Calculated properties

compound & system & functional & remark & ΔE$_{el}$(separated reactants → product complex) [kJ/mol] \\
\hline
HF attack on the germanium model cluster Ge(GeH$_3$)(OH)$_2$-GeH$_3$ with Ge–Ge bond rupture in aqueous solution & explicit solvation by 6 further H2O, 1 mol dm⁻³ etchant, by an associative mechanism & ωB97M-V/SMD//B3LYP-D4 & this method missed its lab check & -65.5 \\
aqueous Si(OSiH$_3$)F$_2$-OSiH$_3$ + HF$_2$⁻ reaction (Si–O cleavage, SiO$_2$ cluster model) & 1 explicit waters beyond the reactants, c(etchant) = 1 mol/L, associative & ωB97M-V/SMD//B3LYP-D4 & this method missed its lab check; with so few waters the separated reactants lie too high, so the etchant seems too reactive & -86.0 \\